Calculated properties

compound & symmetry & case & theory & result \\
\hline
PtCo₃Ni & R3m, no. 160 & -0.75% [010] uniaxial strain & PBEsol+DMFT & largest screened d-shell local moment in the paramagnetic phase 1.021 μB; largest instantaneous d-electron local moment 1.708 μB; quasiparticle mass enhancement 2.463 \\
VZn₅Ag₂ & I4/mmm, no. 139 & - & PBEsol+DMFT & largest screened d-shell local moment in the paramagnetic phase 1.555 μB; largest instantaneous d-electron local moment 2.531 μB; quasiparticle mass enhancement 2.350 \\
V₃B₄ & Immm, no. 71 & -3% [001] uniaxial strain & PBEsol+DMFT & largest screened d-shell local moment in the paramagnetic phase 0.094 μB; largest instantaneous d-electron local moment 1.757 μB; quasiparticle mass enhancement 1.172 \\
Ni2Si3Ge & Pn-3m & - & PBEsol+DMFT & largest screened d-shell local moment in the paramagnetic phase 0.036 μB; largest instantaneous d-electron local moment 0.973 μB; quasiparticle mass enhancement 1.067 \\
Ni₂CuAuSe₈ & C2/m, no. 12 & - & PBEsol+DMFT & largest screened d-shell local moment in the paramagnetic phase 0.151 μB; largest instantaneous d-electron local moment 1.094 μB; quasiparticle mass enhancement 1.164 \\
Fe₂Ir₄Cu₃ & C2/m, no. 12 & - & PBEsol+DMFT & largest screened d-shell local moment in the paramagnetic phase 2.085 μB; largest instantaneous d-electron local moment 2.486 μB \\
VAu₂ & Cmcm, no. 63 & +3.6% biaxial strain in (010), no Poisson relaxation & PBEsol+DMFT & largest screened d-shell local moment in the paramagnetic phase 2.638 μB; largest instantaneous d-electron local moment 2.989 μB \\
AgMnS₂ & P6₃/mmc, no. 194 & - & PBEsol+DMFT & largest screened d-shell local moment in the paramagnetic phase 2.099 μB; largest instantaneous d-electron local moment 2.552 μB \\